Calculated properties

Tl6TeO12 (#148) by r²SCAN -> ΔE_f -0.89 eV per atom
Li3YCrN3 (#148) by r²SCAN -> ΔE_f -0.95 eV per atom
CaCu2Ga (R-3m) by r²SCAN -> ΔE_f -0.30 eV per atom
Ba2P2PoS5 (#1) by r2SCAN+rVV10 -> ΔE_f -1.24 eV per atom
Gd2CoGe2 (#12) by r²SCAN -> ΔE_f -0.73 eV per atom
Na2LiGa (#225) by r²SCAN -> ΔE_f 0.04 eV per atom
Ca3N2 (C2/m) by r²SCAN -> ΔE_f -0.91 eV per atom [measured: Ca3N2 (Ia-3): formation enthalpy -455.6 kJ/mol, or -0.9444 eV/atom]
LaMoN3 (#15) by r²SCAN -> ΔE_f -1.10 eV per atom
Cu2(SO4)3 (#148) by r²SCAN -> ΔE_f -1.11 eV per atom
(PCl4)(Cl2)(Br3) (#1) by r2SCAN+D4 -> ΔE_f -0.48 eV per atom
LiUHf2N4 (#139) by r²SCAN -> ΔE_f -1.60 eV per atom
Cu2Mg2Se2S (#156) by HSEsol -> ΔE_f -0.93 eV per atom
UB2C (Pmma) by r²SCAN -> ΔE_f -0.49 eV per atom
LuOBr (#129) by r²SCAN -> ΔE_f -3.14 eV per atom
Mn4VO5 (#11) by r2SCAN+U -> ΔE_f -2.00 eV per atom
ScAlO3 (P63/mmc) by r²SCAN -> ΔE_f -3.56 eV per atom